Computed values

PET-OMat-S (machine-learned potential) predicts that Fe4PtNi (P6/mmm) (+2% biaxial strain in the (0001) plane, other dimensions held) has an elastic strain energy of 11.73 meV per atom and an average in-plane stress (tensile positive) of 3.120 GPa.